DD-PBE0 on HSE06 geometries predicts that Au on Ga's site in zinc-blende GaP in F-43m (charge -1, spin 1/2, about Cs symmetry, nucleus: P with 3 Ga at 2.31 to 2.35 Å and 1 Au at 2.40 Å, 3.85 Å from the atom with the most spin, mean of 2 alike) (remark: the isotropic part lacks core polarization) has an isotropic component of the phosphorus-31 hyperfine tensor of 47.3 MHz and a b(³¹P) (A∥ = a + 2b) of 29.6 MHz.